Calculated properties

compound	space group	case	functional	remark	result
NiTaO4	I41md	(110) surface, 9.3 Å film	N12-SX	doubtful: it includes the strain energy of another functional's geometry	specific surface energy 0.98 J m-2
MnCoNiSe3	P21/m	sheet, 1 layer	SOGGA	doubtful	electron work function 4.76 eV
Ni2Zr3Ge4	C2/m	(010) slab, 6.0 Å film	DFT-PBEsol	-	specific surface energy 1.76 J m-2
Li2CdSiTe4	I-42m	-	DFT-PBEsol	-	cell volume per atom 29.6 Å3/atom
B1 plutonium telluride	-	(110) slab, 4.3 Å film	mBEEF	-	net magnetic moment μ 3.00 Bohr magnetons per atom
Ba2CaTeO6	Fm-3m	(110) surface, 5.9 Å film	MS0	-	electron affinity χ 2.43 eV
MgLaAu4Zn2	R-3m	Mn(Mg), 1 in 4	AM05	doubtful: it includes the strain energy of another functional's geometry	energy of substitution 1.33 eV
tetragonal silicon(IV) sulfide	-	Bi(Si), 1 in 16	hybrid DFT (HSE06)	-	energy of substitution 2.90 eV
PdSe6I2	P-1	2D sheet, 3 layers	HSE03	-	calculated bandgap 1.59 eV
Ag4BiSb	F-43m	neutral Bi-on-Sb antisite, 48-atom cell, from the pure elements	DFT-PBEsol	doubtful	formation enthalpy -0.26 eV
TaFe4Au	F-43m	-	MN15-L	-	electronic density of states near the Fermi level (within about 0.4 eV) 0.643 states/eV per atom; spin polarization near E_F -38.40 %; maximum spin magnetic moment on a single atom 2.844 μ_B
ordered YZn2Ga0.5Al1.5	P-4m2	-	r2SCAN+SOC	-	electronic density of states near the Fermi level (within about 0.4 eV) 0.226 states/eV per atom